{"compound": "cubic ZnRh₂In", "space_group": "Fm-3m", "method": "PBEsol+D3(BJ)-ATM", "remark": "doubtful", "mean Fermi velocity [10⁵ m/s]": 6.902}
{"compound": "monoclinic ordered PtGe₀.₅Si₀.₅", "space_group": "Cm", "system": "in the Sn₂GeSi lattice", "method": "DFT-PBEsol", "remark": "doubtful", "mean Fermi velocity [10⁵ m/s]": 6.831}
{"compound": "cubic GeSb", "space_group": "Fm-3m", "system": "in the AuSb lattice", "method": "DFT-PBEsol", "remark": "doubtful", "mean Fermi velocity [10⁵ m/s]": 14.86}
{"compound": "B2 ZrZn", "method": "DFT-PBEsol", "remark": "doubtful", "mean Fermi velocity [10⁵ m/s]": 2.858, "Drude plasma energy (mean over directions) [eV]": 1.978}
{"compound": "B2 RhIn", "method": "SCAN", "mean Fermi velocity [10⁵ m/s]": 3.853}
{"compound": "cubic TiAu₂Al", "space_group": "Fm-3m", "system": "in the TiAu₂In lattice", "method": "DFT (LDA)", "mean Fermi velocity [10⁵ m/s]": 3.995}
{"compound": "hexagonal Rh", "space_group": "P6₃/mmc", "method": "DFT-PBEsol", "remark": "doubtful", "mean Fermi velocity [10⁵ m/s]": 4.115}
{"compound": "AgAl3", "space_group": "Pmmm", "method": "HSEsol", "remark": "doubtful", "mean Fermi velocity [10⁵ m/s]": 12.99}
{"compound": "orthorhombic Pd₃Au", "space_group": "Cmmm", "method": "DFT-PBEsol", "remark": "doubtful", "mean Fermi velocity [10⁵ m/s]": 2.760}
{"compound": "tetragonal AgLa₂Y", "space_group": "P4/mmm", "method": "DFT-PBEsol", "remark": "doubtful", "mean Fermi velocity [10⁵ m/s]": 2.969}
{"compound": "Ti3Te", "space_group": "Pm-3m", "method": "DFT-PBEsol", "remark": "doubtful", "mean Fermi velocity [10⁵ m/s]": 2.604}
{"compound": "VAu3", "space_group": "Pm-3m", "method": "DFT (r2SCAN)", "mean Fermi velocity [10⁵ m/s]": 3.369}
{"compound": "orthorhombic CuP", "space_group": "Cmcm", "system": "in the RuP lattice", "method": "mBEEF", "remark": "doubtful", "mean Fermi velocity [10⁵ m/s]": 6.953}
{"compound": "rhombohedral BaSrAgZn", "space_group": "R3m", "method": "DFT (r2SCAN)", "remark": "doubtful", "mean Fermi velocity [10⁵ m/s]": 3.917}
{"compound": "SrYAg2", "space_group": "P4/mmm", "method": "HSEsol", "mean Fermi velocity [10⁵ m/s]": 5.464}
{"compound": "tetragonal Ca₂Pd", "space_group": "I4/mmm", "method": "WC+SOC", "mean Fermi velocity [10⁵ m/s]": 4.780}
{"compound": "LaIr", "space_group": "R-3m", "method": "hybrid DFT (HSE06)", "remark": "doubtful", "mean Fermi velocity [10⁵ m/s]": 2.967}
{"compound": "tetragonal AgZn₃", "space_group": "I4/mmm", "method": "hybrid DFT (HSE06)", "remark": "doubtful", "mean Fermi velocity [10⁵ m/s]": 11.17}
{"compound": "tetragonal TiPtNiZn", "space_group": "I-4m2", "system": "-1.5% [100] uniaxial strain", "method": "DFT (LDA)", "mean Fermi velocity [10⁵ m/s]": 1.539, "energy relative to the unstrained cell [meV/atom]": 0.607, "uniaxial stress, positive in tension [GPa]": -1.040}
{"compound": "cubic PtAg₃", "space_group": "Pm-3m", "system": "biaxial ε∥ = +2%, (111) plane", "method": "HSE12s", "remark": "doubtful", "mean Fermi velocity [10⁵ m/s]": 11.76}
{"compound": "tetragonal NiAu₃", "space_group": "P4/mmm", "method": "DFT (r2SCAN)", "remark": "doubtful", "mean Fermi velocity [10⁵ m/s]": 4.597}
{"compound": "rhombohedral La₂CoGa", "space_group": "R3m", "method": "DFT (r2SCAN)", "mean Fermi velocity [10⁵ m/s]": 2.083}
{"compound": "tetragonal ZrGa₂In", "space_group": "P4/mmm", "method": "DFT-PBEsol", "remark": "doubtful", "mean Fermi velocity [10⁵ m/s]": 6.376}
{"compound": "cubic Ba₂SrNa", "space_group": "F-43m", "system": "in the Ba₂SrCa lattice", "method": "HISS+SOC", "remark": "doubtful", "mean Fermi velocity [10⁵ m/s]": 3.234}
{"compound": "tetragonal VAu", "space_group": "P4/nmm", "system": "in the TiAu lattice", "method": "DFT-PBEsol", "remark": "doubtful", "mean Fermi velocity [10⁵ m/s]": 2.311}
{"compound": "Ta2ZnAl", "space_group": "I4/mmm", "method": "DFT-PBEsol", "remark": "doubtful", "mean Fermi velocity [10⁵ m/s]": 4.837}
{"compound": "cubic ordered Ba₀.₅Ca₀.₅", "space_group": "Fd-3m", "system": "in the BaSr lattice", "method": "DFT (r2SCAN)", "remark": "doubtful", "mean Fermi velocity [10⁵ m/s]": 2.409}
{"compound": "rhombohedral CuSn₂", "space_group": "R-3m", "system": "in the AuSn₂ lattice", "method": "LDA+SOC", "remark": "doubtful", "mean Fermi velocity [10⁵ m/s]": 9.012}
{"compound": "ScZrRuIr", "space_group": "F-43m", "method": "DFT (LDA)", "remark": "doubtful", "mean Fermi velocity [10⁵ m/s]": 3.558}
{"compound": "Ba2AgGa", "space_group": "R3m", "method": "r2SCAN+rVV10", "remark": "doubtful", "mean Fermi velocity [10⁵ m/s]": 2.874}
{"compound": "cubic SnCoGe", "space_group": "F-43m", "method": "DFT (r2SCAN)", "remark": "doubtful", "mean Fermi velocity [10⁵ m/s]": 6.007}
{"compound": "tetragonal Sr₂MgAl", "space_group": "P4mm", "method": "DFT (r2SCAN)", "mean Fermi velocity [10⁵ m/s]": 4.307}